tetragonal YMgPd<sub>6</sub> in P4/mmm by SCAN → density of states within about 0.2 eV of the Fermi level 0.871 states/eV per atom
tetragonal Al<sub>4</sub>SnSb in P4/mmm by HSE06 → density of states within about 0.2 eV of the Fermi level 0.383 states/eV per atom
orthorhombic NbPt<sub>2</sub> in Immm, under biaxial strain of +1.6% in the (001) plane by PBEsol → density of states within about 0.2 eV of the Fermi level 0.579 states/eV per atom, mean Fermi velocity 5.925 10⁵ m/s, energy relative to the unstrained cell 12.49 meV/atom, mean in-plane stress, positive in tension 7.741 GPa
cubic Ta<sub>6</sub>GaSb in Pm-3 by LAK → density of states within about 0.2 eV of the Fermi level 1.032 states/eV per atom
γ-SrRh<sub>2</sub>As<sub>2</sub>, +2.4% [001] uniaxial strain by HSE06 → density of states within about 0.2 eV of the Fermi level 0.354 states/eV per atom, energy relative to the unstrained cell 2.534 meV/atom, uniaxial stress, positive in tension 1.787 GPa
L12 MnPt<sub>3</sub>, under biaxial strain of +0.8% in the (110) plane by r2SCAN+rVV10 → density of states within about 0.2 eV of the Fermi level 0.722 states/eV per atom, mean Fermi velocity 4.684 10⁵ m/s, spin polarisation near the Fermi level 20.88 %, largest spin moment on one atom 4.051 μB; vs measured: unstrained MnPt3 (Cu3Au type, Pm-3m): ordered moment = 3.6 μB (for Mn, 77 K, atomically ordered)
RuCoNiAl3 in P4mm, +1% biaxial strain in the (001) plane by r2SCAN → density of states within about 0.2 eV of the Fermi level 0.352 states/eV per atom, Drude plasma energy (mean over directions) 4.112 eV, Drude plasma energy (in the basal plane) 4.396 eV, resistivity times mean free path, ρλ (mean over directions) 16.02 10⁻¹⁶ Ω m², resistivity times mean free path, ρλ (in the basal plane) 13.30 10⁻¹⁶ Ω m², resistivity times mean free path, ρλ (along c) 27.12 10⁻¹⁶ Ω m²
orthorhombic TaZrTi<sub>2</sub>N<sub>4</sub> in Pmm2 by r2SCAN → density of states within about 0.2 eV of the Fermi level 0.425 states/eV per atom
trigonal Ti<sub>3</sub>RuAl<sub>2</sub>N<sub>2</sub> in P3m1 by WC → density of states within about 0.2 eV of the Fermi level 0.657 states/eV per atom
tetragonal BaZnGa<sub>2</sub>Al in I-4m2 by LDA → density of states within about 0.2 eV of the Fermi level 0.320 states/eV per atom
monoclinic VTiWSi<sub>6</sub> in P2, at the lattice parameters of ZrTiWSi<sub>6</sub> by HSE06 → density of states within about 0.2 eV of the Fermi level 0.311 states/eV per atom
Mg3ZnGa2Al3 in P-62m by r2SCAN → density of states within about 0.2 eV of the Fermi level 0.280 states/eV per atom
Pt3Al in P-6m2 by WC → density of states within about 0.2 eV of the Fermi level 0.493 states/eV per atom
orthorhombic Nb<sub>3</sub>MoRu<sub>2</sub> in Cmmm, under biaxial strain of -0.75% in the (001) plane by LAK → density of states within about 0.2 eV of the Fermi level 0.624 states/eV per atom
cubic Y<sub>3</sub>Al in Pm-3m by OFR2 → density of states within about 0.2 eV of the Fermi level 1.206 states/eV per atom, mean Fermi velocity 2.998 10⁵ m/s
Pt5Au in P4/mmm, +2.4% biaxial strain in the (001) plane, other dimensions held by WC → density of states within about 0.2 eV of the Fermi level 1.579 states/eV per atom